Ta4AlC3 [P63/mmc]
functional: HSE06 hybrid DFT
density of states within about 0.4 eV of the Fermi energy: 0.267 states/eV per atom

CoIrTa [No. 194], (10-10) surface, 3.7 Å thick film
functional: HISS+SOC
remark: doubtful: it includes the strain energy of another functional's geometry
specific surface energy: 2.9 J m-2

InIr2Sc4 [No. 166]
functional: DFT (PBEsol)
density of states within about 0.4 eV of the Fermi energy: 0.608 states/eV per atom

AuIrHf4 [No. 123], (110) surface, 4.6 Å thick film
functional: HSE06 hybrid DFT
calculated bandgap: 0.0 eV

BaTiF5 [C2/c], neutral F vacancy (site 1 of 3), 42-atom cell, from the pure elements
functional: DFT (PBEsol)
formation energy: 6.0 eV

Ga5Co2La [No. 71]
functional: PET-OMat-S (machine-learned potential)
polycrystalline shear modulus in the Voigt-Reuss-Hill approximation: 39.37 GPa
Hill Young's modulus EH: 102.3 GPa
Poisson's ratio νH in the Hill approximation: 0.299
longitudinal sound speed in the polycrystalline material: 4.344 km/s
polycrystalline shear wave velocity: 2.327 km/s
ΘD (elastic): 299.3 K

Cu3Ni4Ti [No. 139]
functional: HSE06 hybrid DFT
density of states within about 0.2 eV of the Fermi energy: 0.380 states/eV per atom

Li2SOH2 [Pmn21]
functional: TPSS
calculated bandgap: 3.6 eV

AlFe2 [No. 141], (110) surface, 3.8 Å thick film
functional: PBEsol+DMFT
calculated bandgap: 0.0 eV

Ba5Ag [P4/mmm], (110) surface, 11.7 Å film
functional: BEEF-vdW
density of states within about 0.2 eV of the Fermi energy: 1.476 states/eV per atom

PtSeTe [No. 156], neutral Se vacancy (V_Se) (site 4 of 5), supercell size: 45 atoms, reference: pure elements
functional: HSE06+D3(BJ)
remark: doubtful: it includes the strain energy of another functional's geometry
formation energy: 2.3 eV

GaAuCa2 [No. 123]
functional: HISS+SOC
density of states within about 0.2 eV of the Fermi energy: 0.411 states/eV per atom